Relaxed structures from a DFT study of interstitial C near the interface of SiO2 on the polar faces of 4H-SiC (model 3)

They can include metastable forms and reference structures, such as a clean host or a free molecule. Learned potentials proposed many of the starting structures, and made any amorphous part.

A periodic cell (C92H8O62Si119, charge +1, net moment 1 μB), relaxed in r2SCAN:
281
Lattice="11.0972 0 0 -0.4268 11.089 0 -0.2774 0.1456 26.3739" pbc="T T T"
C 3.316 7.457 0.518
C 4.148 4.489 0.575
C 0.053 0.06 0.711
C 8.048 0.785 0.654
C 5.046 1.52 0.677
C 1.974 2.196 0.713
C 10.143 3.013 0.712
C 7.152 3.757 0.66
C 1.171 5.223 0.719
C 6.341 6.7 0.737
C 0.347 8.168 0.731
C 5.523 9.641 0.651
C 9.315 5.963 0.776
C 8.519 8.98 0.795
C 2.432 10.41 0.799
Si 9.783 1.264 1.25
Si 3.735 2.75 1.203
Si 2.892 5.727 1.223
Si 6.753 2.023 1.288
Si 0.739 3.504 1.308
Si 8.861 4.241 1.302
Si 5.87 4.974 1.28
Si -0.089 6.458 1.337
Si 8.051 7.2 1.325
Si 5.038 7.929 1.26
Si 2.072 8.627 1.253
Si 10.241 9.447 1.345
Si 7.185 10.182 1.346
Si 4.204 10.881 1.253
Si 1.641 0.561 1.569
C 3.734 2.749 3.144
C 2.913 5.708 3.144
C 2.115 8.598 3.119
C 9.736 1.28 3.189
C 6.735 2.016 3.184
C 0.757 3.506 3.206
C 8.866 4.238 3.202
C 5.878 4.973 3.176
C -0.081 6.467 3.233
C 8.045 7.22 3.219
C 5.042 7.924 3.166
C 10.206 9.431 3.243
C 7.18 10.16 3.224
C 4.176 10.88 3.182
C 1.619 0.553 3.371
Si 0.869 9.839 3.672
Si 6.306 0.295 3.832
Si 8.44 2.514 3.824
Si 5.446 3.251 3.8
Si 2.473 3.99 3.803
Si 10.572 4.746 3.842
Si 7.591 5.477 3.822
Si 4.604 6.203 3.807
Si 1.641 6.912 3.819
Si 6.745 8.427 3.827
Si 3.777 9.145 3.808
Si 3.345 1.041 3.867
Si 0.309 1.81 3.881
Si 9.753 7.714 3.868
Si 8.892 10.657 3.851
C 1.128 9.567 5.442
C 6.261 0.301 5.731
C 8.414 2.532 5.728
C 5.438 3.255 5.708
C 2.468 3.975 5.717
C 10.554 4.79 5.742
C 7.581 5.484 5.725
C 4.602 6.202 5.714
C 1.646 6.848 5.731
C 6.74 8.427 5.731
C 3.799 9.138 5.725
C 3.292 1.044 5.77
C 0.261 1.913 5.765
C 9.733 7.741 5.781
C 8.797 10.69 5.755
C 0.353 10.32 6.181
Si 6.708 2.026 6.348
Si 5.874 4.978 6.345
Si 9.679 1.325 6.386
Si 3.749 2.774 6.368
Si 0.739 3.596 6.382
Si 8.857 4.258 6.356
Si 2.92 5.663 6.37
Si -0.09 6.489 6.391
Si 8.009 7.198 6.373
Si 5.057 7.908 6.367
Si 2.204 8.462 6.405
Si 7.098 10.16 6.371
Si 4.139 10.882 6.379
Si 1.568 0.84 6.496
Si 9.902 9.431 6.565
C 6.707 2.02 8.231
C 8.863 4.255 8.239
C 5.858 4.984 8.233
C 9.701 1.29 8.261
C 3.726 2.778 8.253
C 0.752 3.536 8.277
C 2.881 5.721 8.265
C -0.099 6.485 8.28
C 8 7.205 8.261
C 5.003 7.93 8.257
C 2.016 8.674 8.267
C 7.133 10.143 8.264
C 4.143 10.891 8.258
C 1.587 0.601 8.354
C 10.079 9.419 8.404
Si 7.147 3.754 8.844
Si 7.989 0.787 8.875
Si 4.992 1.539 8.88
Si 10.135 3.017 8.887
Si 4.152 4.491 8.9
Si 1.173 5.253 8.927
Si 9.288 5.984 8.895
Si 6.297 6.706 8.882
Si 3.302 7.433 8.933
Si 5.423 9.658 8.894
Si 2.444 10.412 8.912
Si 10.957 0.079 8.975
Si 2.038 2.327 8.964
Si 0.307 8.194 8.962
Si 8.386 8.906 8.987
C 7.986 0.773 10.746
C 7.147 3.758 10.705
C 4.977 1.539 10.761
C 10.134 3 10.764
C 4.134 4.495 10.79
C 1.162 5.253 10.823
C 9.302 5.991 10.778
C 6.301 6.716 10.758
C 3.282 7.44 10.835
C 5.421 9.654 10.776
C 2.432 10.411 10.806
C 10.961 0.077 10.869
C 2.032 2.307 10.854
C 0.32 8.218 10.876
C 8.42 8.905 10.878
Si 6.705 2.027 11.299
Si 8.863 4.253 11.327
Si 5.861 4.988 11.325
Si 0.721 3.53 11.436
Si 5.007 7.923 11.407
Si 7.127 10.146 11.417
Si 4.15 10.897 11.401
Si 1.589 0.569 11.458
Si 9.645 1.304 11.453
Si 3.751 2.788 11.491
Si 2.858 5.708 11.491
Si -0.102 6.486 11.484
Si 8.002 7.157 11.469
Si 2.032 8.705 11.506
Si 10.127 9.444 11.542
C 6.698 2.007 13.107
C 8.887 4.263 13.146
C 5.841 4.995 13.138
C 1.59 0.599 13.335
C 0.691 3.53 13.31
C 5.01 7.891 13.277
C 7.116 10.122 13.284
C 4.17 10.893 13.281
C 9.594 1.311 13.373
C 2.851 5.687 13.444
C -0.079 6.497 13.401
C 8.009 7.116 13.39
C 2.064 8.734 13.434
C 3.778 2.792 13.462
C 10.136 9.47 13.498
Si 6.301 0.345 13.791
Si 3.344 1.035 13.933
Si 0.223 1.806 13.864
Si 8.265 2.664 13.88
Si 5.632 3.31 13.91
Si 10.493 4.768 13.906
Si 7.519 5.272 13.906
Si 4.618 6.148 13.882
Si 6.72 8.361 13.87
Si 1.638 7.007 14.049
Si 9.699 7.692 14.042
Si 3.836 9.172 13.977
Si 8.757 10.671 14.022
Si 2.373 3.925 14.06
Si 0.791 10.004 14.086
C 7.146 3.736 15.127
O 6.419 0.567 15.405
O 0.08 1.876 15.475
O 10.179 4.823 15.53
O 4.841 5.946 15.49
H 9.689 7.66 15.524
O 6.676 8.259 15.493
O 3.41 0.855 15.553
O 4.203 9.16 15.606
O 2.039 3.645 15.689
O 1.78 7.214 15.679
O 1.002 10.253 15.727
O 8.431 10.684 15.651
H 7.152 3.729 16.213
Si 1.006 2.655 16.543
Si 5.518 8.756 16.516
Si 7.082 11.113 16.471
Si 2.391 0.174 16.611
Si 10.493 4.888 17.116
Si 4.689 6.048 17.09
Si 1.855 6.759 17.234
O 6.27 9.963 17.297
O 1.697 1.452 17.355
O 7.891 1.218 17.466
O 0 3.443 17.533
O 0.558 5.901 17.482
O 3.153 5.851 17.492
O 5.167 7.543 17.523
O 5.505 4.875 17.816
O 2.724 10.53 17.816
O 9.304 5.49 18.039
O 1.834 7.855 18.419
Si 7.596 1.678 18.966
O 7.036 3.191 19.02
Si 5.723 4.11 19.223
O 10.511 7.648 19.427
Si 2.59 10.526 19.431
Si 9.63 6.269 19.455
O 4.467 3.177 19.641
O 6.531 0.685 19.694
Si 0.913 8.218 19.717
O 8.998 1.616 19.774
O 1.165 9.827 19.844
O 3.845 9.611 19.914
O 8.188 6.675 20.034
O 3.08 0.931 20.066
O 5.982 5.222 20.364
O 10.435 5.168 20.353
O 5.899 7.881 20.498
Si 3.856 2.173 20.768
Si 6.777 6.56 20.798
Si 4.791 8.933 21.034
O 1.366 7.609 21.161
Si 6.287 0.599 21.307
Si 9.061 1.69 21.38
O 5.039 1.547 21.685
O 2.915 3.023 21.762
O 9.42 3.184 21.834
Si 10.362 4.49 21.817
O 5.585 10.157 21.761
O 10.143 0.656 21.978
O 7.62 1.222 21.988
O 3.832 8.109 22.033
O 2.812 5.675 22.061
Si 2.488 7.25 22.268
O 7.106 6.412 22.384
O 0.697 4.142 22.453
Si 2.3 4.242 22.613
O 9.645 5.563 22.768
O 8.768 9.625 23.233
Si 8.263 6.006 23.424
Si 9.524 11.049 23.412
O 2.05 7.557 23.84
O -0.1 11.019 24.078
O 2.716 4.192 24.198
O 8.692 7.277 24.314
Si 8.082 8.739 24.4
O 9.063 0.809 24.456
O 7.769 4.929 24.497
O 6.475 8.621 24.504
O 7.205 2.433 24.648
O 5.294 4.073 24.591
O 4.152 6.382 24.707
O 3.985 9.104 24.655
O 5.977 11.111 24.65
Si 3.226 7.699 24.993
Si 3.948 4.806 25.073
Si 7.624 0.985 25.168
Si 6.781 3.867 25.176
Si 5.405 9.677 25.161
Si 0.838 0.414 25.518
O 1.363 1.993 25.668
O 1.773 10.588 25.749
O 8.554 9.444 25.773
H 4.78 1.648 25.952
H 9.893 3.183 25.986
H 0.834 5.366 25.994
H 6.094 6.839 26.015
H 0.031 8.304 26.007
H 9.066 6.125 26.061

A periodic cell (C92H8O62Si119, charge +1, net moment 1 μB), relaxed in r2SCAN:
281
Lattice="11.0972 0 0 -0.4268 11.089 0 -0.2774 0.1456 26.3739" pbc="T T T"
C 4.125 4.483 0.583
C 3.275 7.473 0.569
C 0.039 0.044 0.731
C 8.03 0.779 0.658
C 5.026 1.514 0.683
C 1.96 2.165 0.738
C 10.126 2.998 0.709
C 7.127 3.752 0.657
C 1.167 5.187 0.668
C 9.273 5.945 0.728
C 6.306 6.699 0.742
C 0.333 8.161 0.749
C 5.507 9.637 0.663
C 8.507 8.972 0.797
C 2.415 10.4 0.825
Si 3.714 2.741 1.214
Si 2.865 5.724 1.224
Si -0.112 6.415 1.237
Si 9.77 1.251 1.254
Si 6.734 2.017 1.288
Si 0.727 3.479 1.302
Si 8.839 4.226 1.288
Si 5.845 4.971 1.281
Si 8.026 7.191 1.306
Si 5.011 7.934 1.28
Si 2.031 8.648 1.341
Si 7.172 10.175 1.35
Si 4.188 10.875 1.265
Si 10.229 9.438 1.371
Si 1.623 0.525 1.612
C 2.874 5.721 3.148
C -0.114 6.37 3.109
C 9.727 1.267 3.189
C 6.721 2.013 3.185
C 3.719 2.753 3.152
C 0.747 3.473 3.207
C 8.841 4.218 3.193
C 5.852 4.977 3.182
C 8.03 7.204 3.204
C 5.017 7.935 3.188
C 2.053 8.657 3.236
C 7.163 10.156 3.229
C 4.167 10.882 3.188
C 10.169 9.426 3.256
C 1.611 0.513 3.407
Si 6.298 0.291 3.833
Si 8.431 2.495 3.816
Si 5.432 3.25 3.801
Si 2.452 3.994 3.797
Si 10.556 4.701 3.798
Si 7.575 5.469 3.805
Si 4.569 6.214 3.802
Si 1.563 6.945 3.762
Si 9.781 7.676 3.772
Si 6.74 8.421 3.823
Si 3.75 9.163 3.838
Si 3.336 1.039 3.87
Si 0.316 1.77 3.887
Si 8.876 10.646 3.851
Si 0.758 9.833 3.96
C 0.206 7.667 5.172
C 6.308 0.295 5.733
C 8.429 2.507 5.723
C 5.444 3.266 5.709
C 2.446 4.008 5.717
C 10.554 4.704 5.728
C 7.577 5.476 5.716
C 4.543 6.233 5.715
C 6.766 8.417 5.73
C 3.766 9.188 5.747
C 3.341 1.066 5.765
C 0.318 1.794 5.777
C 1.525 7.021 5.757
C 9.831 7.72 5.769
C 0.786 9.969 5.847
C 8.87 10.662 5.755
Si 6.72 2.023 6.346
Si 5.848 4.991 6.342
Si 1.629 0.603 6.418
Si 9.712 1.297 6.382
Si 3.748 2.787 6.365
Si 0.758 3.494 6.383
Si 8.837 4.221 6.353
Si 2.863 5.701 6.383
Si 8.014 7.169 6.375
Si 5.028 7.94 6.368
Si 2.082 8.757 6.446
Si 10.163 9.508 6.449
Si 7.164 10.153 6.369
Si 4.183 10.915 6.381
Si -0.143 6.29 6.526
C 6.721 2.026 8.229
C 3.735 2.788 8.249
C 8.87 4.253 8.236
C 5.863 4.998 8.228
C 8.031 7.209 8.248
C 1.612 0.577 8.312
C 9.718 1.288 8.259
C 0.761 3.522 8.275
C 2.871 5.739 8.263
C -0.091 6.473 8.334
C 5.016 7.942 8.255
C 2.043 8.692 8.315
C 10.152 9.437 8.32
C 7.162 10.146 8.256
C 4.166 10.903 8.265
Si 7.151 3.757 8.84
Si 8.009 0.79 8.87
Si 5.006 1.548 8.879
Si 2.047 2.297 8.936
Si 10.145 3.008 8.887
Si 4.156 4.5 8.893
Si 9.281 5.973 8.918
Si 6.31 6.721 8.873
Si 3.315 7.451 8.934
Si 8.445 8.929 8.933
Si 5.448 9.669 8.891
Si 2.465 10.427 8.937
Si 10.997 0.081 8.952
Si 1.192 5.228 8.951
Si 0.337 8.221 8.97
C 8.003 0.778 10.74
C 7.16 3.764 10.701
C 6.322 6.725 10.748
C 4.994 1.546 10.76
C 2.046 2.303 10.839
C 10.148 3.002 10.762
C 4.145 4.503 10.784
C 1.178 5.249 10.833
C 9.315 5.99 10.786
C 3.301 7.442 10.838
C 8.456 8.913 10.841
C 5.443 9.66 10.773
C 2.456 10.419 10.823
C -0.113 0.077 10.855
C 0.338 8.219 10.877
Si 6.721 2.03 11.296
Si 8.876 4.25 11.329
Si 5.876 4.996 11.318
Si 9.665 1.302 11.444
Si 0.738 3.522 11.435
Si 5.026 7.93 11.403
Si 7.154 10.148 11.401
Si 4.174 10.903 11.406
Si 1.608 0.573 11.459
Si 3.762 2.792 11.483
Si 2.877 5.713 11.496
Si -0.086 6.488 11.487
Si 8.022 7.17 11.457
Si 2.054 8.709 11.509
Si 10.149 9.45 11.534
C 6.716 2.011 13.103
C 8.904 4.265 13.146
C 5.857 5 13.131
C 1.607 0.603 13.336
C 0.708 3.53 13.308
C 5.029 7.895 13.273
C 7.141 10.123 13.271
C 4.192 10.897 13.284
C 9.612 1.312 13.366
C 2.867 5.69 13.447
C -0.062 6.5 13.399
C 8.027 7.124 13.378
C 2.082 8.736 13.438
C 3.793 2.796 13.458
C 10.155 9.473 13.49
Si 6.324 0.346 13.786
Si 3.363 1.038 13.933
Si 0.239 1.807 13.862
Si 8.282 2.666 13.878
Si 5.648 3.314 13.904
Si 10.511 4.77 13.905
Si 7.535 5.277 13.898
Si 4.635 6.153 13.879
Si 6.739 8.366 13.862
Si 9.715 7.697 14.035
Si 3.856 9.175 13.978
Si 8.777 10.673 14.016
Si 2.388 3.927 14.06
Si 1.653 7.011 14.053
Si 0.808 10.007 14.084
C 7.161 3.742 15.122
O 6.446 0.567 15.399
O 0.09 1.878 15.472
O 10.198 4.83 15.528
O 4.858 5.95 15.485
H 9.701 7.665 15.517
O 6.699 8.263 15.485
O 3.426 0.856 15.553
O 4.224 9.157 15.607
O 8.454 10.685 15.646
O 2.049 3.647 15.689
O 1.782 7.215 15.683
O 1.016 10.257 15.725
H 7.163 3.737 16.208
Si 1.014 2.658 16.542
Si 5.543 8.755 16.513
Si 7.106 11.113 16.47
Si 2.404 0.177 16.611
Si 10.505 4.89 17.117
Si 4.708 6.049 17.086
Si 1.865 6.762 17.24
O 6.294 9.962 17.294
O 1.709 1.456 17.352
O 7.909 1.216 17.469
O 0.002 3.44 17.529
O 0.58 5.888 17.493
O 3.171 5.865 17.491
O 5.198 7.54 17.52
O 5.515 4.864 17.802
O 2.731 10.532 17.818
O 9.312 5.5 18.029
O 1.834 7.856 18.426
Si 7.606 1.673 18.969
O 7.044 3.185 19.019
Si 5.727 4.103 19.212
O 10.508 7.65 19.426
Si 2.586 10.53 19.434
Si 9.623 6.273 19.451
O 4.47 3.17 19.625
O 6.536 0.681 19.692
Si 0.909 8.223 19.721
O 9.004 1.609 19.783
O 1.158 9.833 19.838
O 3.836 9.613 19.923
O 8.177 6.679 20.022
O 3.072 0.936 20.067
O 5.975 5.22 20.35
O 10.423 5.169 20.348
O 5.881 7.876 20.506
Si 3.855 2.178 20.762
Si 6.767 6.557 20.791
Si 4.78 8.934 21.045
O 1.357 7.622 21.17
Si 6.285 0.599 21.306
Si 9.059 1.688 21.39
O 5.037 1.549 21.678
O 2.923 3.044 21.752
O 9.412 3.187 21.835
Si 10.356 4.492 21.813
O 5.581 10.159 21.763
O 10.14 0.66 21.999
O 7.615 1.223 21.99
O 2.798 5.693 22.084
O 3.817 8.123 22.052
Si 2.47 7.269 22.289
O 0.692 4.139 22.442
O 7.097 6.396 22.373
Si 2.294 4.249 22.613
O 9.643 5.569 22.764
O 8.738 9.633 23.241
Si 8.255 5.997 23.416
Si 9.508 11.049 23.431
O 2.016 7.583 23.855
O -0.121 11 24.104
O 2.701 4.185 24.2
O 8.668 7.273 24.304
Si 8.058 8.736 24.404
O 9.043 0.821 24.464
O 7.769 4.905 24.48
O 6.452 8.61 24.514
O 5.279 4.114 24.587
O 7.152 2.421 24.651
O 4.09 6.398 24.746
O 3.959 9.108 24.677
O 5.963 11.098 24.656
Si 3.174 7.722 25.03
Si 3.92 4.813 25.084
Si 7.601 0.982 25.173
Si 6.759 3.868 25.171
Si 5.386 9.669 25.175
Si 0.828 0.385 25.545
O 1.367 1.958 25.691
O 8.54 9.437 25.776
O 1.753 10.544 25.776
H 0.884 5.277 25.943
H 4.755 1.643 25.958
H 9.88 3.165 25.984
H 8.968 6.088 26.015
H 6.043 6.846 26.02
H 0.07 8.362 26.025

A periodic cell (C92H8O62Si119, charge +1, net moment 1 μB), relaxed in r2SCAN:
281
Lattice="11.0972 0 0 -0.4268 11.089 0 -0.2774 0.1456 26.3739" pbc="T T T"
C 3.305 7.465 0.525
C 4.137 4.491 0.577
C 0.051 0.052 0.725
C 8.043 0.786 0.658
C 5.043 1.53 0.682
C 1.966 2.183 0.742
C 10.138 3.01 0.72
C 7.145 3.762 0.663
C 1.163 5.213 0.724
C 6.33 6.704 0.741
C 0.346 8.17 0.749
C 5.521 9.644 0.652
C 9.306 5.964 0.776
C 8.518 8.979 0.802
C 2.437 10.421 0.787
Si 3.724 2.752 1.212
Si 2.881 5.733 1.218
Si 4.206 10.888 1.25
Si 9.782 1.259 1.256
Si 6.751 2.028 1.29
Si 0.733 3.493 1.325
Si 8.856 4.241 1.304
Si 5.859 4.978 1.281
Si -0.097 6.453 1.333
Si 8.042 7.202 1.331
Si 5.029 7.937 1.264
Si 2.07 8.657 1.258
Si 7.184 10.182 1.349
Si 10.237 9.444 1.37
Si 1.639 0.529 1.598
C 2.896 5.726 3.143
C 2.134 8.663 3.12
C 9.737 1.274 3.192
C 6.736 2.025 3.187
C 3.724 2.759 3.154
C 0.752 3.485 3.225
C 8.86 4.237 3.205
C 5.863 4.979 3.18
C -0.09 6.451 3.23
C 8.034 7.213 3.223
C 5.036 7.937 3.175
C 7.172 10.162 3.229
C 4.189 10.897 3.178
C 10.168 9.425 3.256
C 1.624 0.501 3.399
Si 6.314 0.304 3.829
Si 8.447 2.51 3.823
Si 5.439 3.255 3.801
Si 2.46 4.007 3.801
Si 10.57 4.727 3.841
Si 7.58 5.477 3.822
Si 4.59 6.218 3.8
Si 1.62 6.968 3.755
Si 6.741 8.428 3.829
Si 3.777 9.173 3.799
Si 3.346 1.04 3.858
Si 0.326 1.765 3.887
Si 9.75 7.7 3.882
Si 0.784 9.783 3.858
Si 8.885 10.653 3.852
C 0.875 8.39 5.212
C 6.306 0.307 5.731
C 8.437 2.509 5.729
C 5.432 3.259 5.71
C 2.442 4.052 5.721
C 10.557 4.719 5.746
C 7.557 5.467 5.728
C 4.577 6.237 5.713
C 1.528 7.053 5.734
C 6.715 8.434 5.734
C 3.778 9.201 5.733
C 3.328 1.054 5.759
C 0.332 1.752 5.779
C 9.654 7.677 5.79
C 8.851 10.651 5.757
C 0.732 9.825 5.866
Si 6.723 2.03 6.347
Si 5.852 4.981 6.346
Si 1.64 0.558 6.421
Si 9.708 1.281 6.384
Si 3.733 2.798 6.364
Si 0.752 3.507 6.384
Si 8.843 4.236 6.356
Si 2.906 5.758 6.385
Si -0.182 6.43 6.415
Si 7.96 7.185 6.38
Si 5.034 7.942 6.371
Si 7.142 10.153 6.371
Si 4.194 10.93 6.382
Si 10.048 9.402 6.454
Si 2.219 8.749 6.556
C 6.713 2.023 8.23
C 3.719 2.778 8.247
C 8.859 4.249 8.239
C 5.846 4.988 8.234
C 1.599 0.547 8.303
C 9.709 1.28 8.26
C 0.751 3.513 8.272
C 2.865 5.742 8.264
C -0.106 6.474 8.289
C 7.991 7.2 8.264
C 5 7.938 8.263
C 10.123 9.416 8.325
C 7.146 10.142 8.26
C 4.156 10.899 8.265
C 2.038 8.68 8.36
Si 7.142 3.755 8.843
Si 10.974 0.06 8.947
Si 7.998 0.785 8.871
Si 4.998 1.547 8.879
Si 2.029 2.288 8.928
Si 10.133 3.004 8.883
Si 4.141 4.491 8.894
Si 1.166 5.237 8.924
Si 9.275 5.977 8.9
Si 6.293 6.71 8.886
Si 8.417 8.911 8.945
Si 5.439 9.663 8.898
Si 3.317 7.432 8.965
Si 0.302 8.192 8.97
Si 2.461 10.429 8.958
C 7.99 0.772 10.742
C 7.147 3.758 10.704
C 4.982 1.539 10.761
C 2.031 2.29 10.832
C 10.135 2.995 10.76
C 4.13 4.494 10.785
C 1.164 5.244 10.819
C 9.303 5.985 10.779
C 6.301 6.716 10.76
C 5.43 9.653 10.78
C 2.445 10.413 10.833
C 10.971 0.067 10.851
C 3.29 7.434 10.855
C 0.324 8.212 10.878
C 8.439 8.905 10.85
Si 6.71 2.025 11.297
Si 8.865 4.247 11.326
Si 5.86 4.987 11.323
Si 9.653 1.296 11.442
Si 0.725 3.518 11.426
Si 5.015 7.923 11.417
Si 7.141 10.142 11.407
Si 4.164 10.898 11.412
Si 1.591 0.566 11.46
Si 3.748 2.783 11.481
Si 2.859 5.701 11.497
Si -0.1 6.479 11.483
Si 8.008 7.16 11.459
Si 2.038 8.701 11.516
Si 10.134 9.441 11.536
C 6.703 2.003 13.104
C 8.891 4.259 13.144
C 5.843 4.991 13.136
C 1.593 0.596 13.336
C 0.696 3.524 13.302
C 5.016 7.889 13.284
C 7.127 10.117 13.277
C 4.179 10.891 13.289
C 9.6 1.305 13.364
C 2.853 5.681 13.448
C -0.075 6.492 13.397
C 8.014 7.115 13.382
C 2.069 8.729 13.441
C 3.779 2.788 13.456
C 10.142 9.466 13.492
Si 6.311 0.341 13.791
Si 3.348 1.032 13.934
Si 0.225 1.802 13.86
Si 8.27 2.659 13.876
Si 5.635 3.306 13.906
Si 10.499 4.763 13.903
Si 7.523 5.269 13.9
Si 4.622 6.145 13.884
Si 6.728 8.359 13.869
Si 9.703 7.689 14.036
Si 3.843 9.169 13.984
Si 8.764 10.668 14.017
Si 2.374 3.919 14.059
Si 1.64 7.002 14.053
Si 0.794 10 14.087
C 7.15 3.733 15.124
O 6.432 0.563 15.403
O 0.077 1.872 15.47
O 10.191 4.825 15.528
O 4.848 5.943 15.491
H 9.693 7.657 15.518
O 6.688 8.26 15.492
O 3.411 0.853 15.553
O 4.212 9.156 15.612
O 8.442 10.682 15.648
O 2.037 3.639 15.687
O 1.773 7.205 15.683
O 1.004 10.25 15.727
H 7.155 3.728 16.209
Si 1.001 2.65 16.542
Si 5.531 8.754 16.518
Si 7.095 11.111 16.472
Si 2.392 0.172 16.612
Si 10.497 4.885 17.117
Si 4.699 6.046 17.091
Si 1.858 6.754 17.239
O 6.283 9.96 17.298
O 1.694 1.448 17.353
O 7.899 1.217 17.467
O -0.01 3.433 17.529
O 0.574 5.879 17.496
O 3.163 5.856 17.494
O 5.184 7.539 17.524
O 5.512 4.869 17.813
O 2.726 10.529 17.816
O 9.307 5.495 18.032
O 1.832 7.854 18.419
Si 7.601 1.674 18.968
O 7.042 3.187 19.022
Si 5.727 4.106 19.222
O 10.51 7.648 19.423
Si 2.589 10.527 19.431
Si 9.627 6.27 19.452
O 4.47 3.174 19.636
O 6.533 0.682 19.693
Si 0.911 8.219 19.717
O 9.001 1.61 19.777
O 1.163 9.828 19.84
O 3.844 9.612 19.915
O 8.183 6.675 20.027
O 3.078 0.932 20.064
O 5.981 5.221 20.362
O 10.429 5.169 20.351
O 5.895 7.878 20.498
Si 3.856 2.173 20.766
Si 6.775 6.559 20.797
Si 4.788 8.932 21.036
O 1.362 7.612 21.162
Si 6.287 0.598 21.306
Si 9.06 1.689 21.383
O 5.038 1.545 21.682
O 2.917 3.028 21.758
O 9.414 3.186 21.831
Si 10.359 4.49 21.815
O 5.584 10.156 21.761
O 10.142 0.659 21.986
O 7.618 1.222 21.988
O 3.828 8.11 22.034
O 2.806 5.678 22.064
Si 2.482 7.254 22.272
O 0.694 4.138 22.447
O 7.106 6.41 22.381
Si 2.297 4.243 22.612
O 9.644 5.563 22.769
O 8.766 9.63 23.241
Si 8.262 6.007 23.425
Si 9.521 11.055 23.421
O 2.042 7.564 23.841
O -0.105 11.031 24.089
O 2.711 4.19 24.197
O 8.69 7.278 24.312
Si 8.08 8.741 24.405
O 9.056 0.816 24.46
O 7.765 4.93 24.497
O 6.472 8.621 24.503
O 5.288 4.081 24.594
O 7.194 2.434 24.653
O 4.137 6.385 24.713
O 3.982 9.105 24.657
O 5.973 11.112 24.652
Si 3.216 7.705 24.999
Si 3.939 4.807 25.075
Si 7.617 0.988 25.173
Si 6.774 3.872 25.179
Si 5.403 9.677 25.163
Si 0.834 0.417 25.532
O 1.353 1.996 25.695
O 1.779 10.602 25.738
O 8.551 9.442 25.779
H 4.773 1.665 25.956
H 9.896 3.182 25.995
H 0.824 5.339 25.999
H 6.08 6.846 26.02
H 0.028 8.315 26.025
H 9.052 6.126 26.061
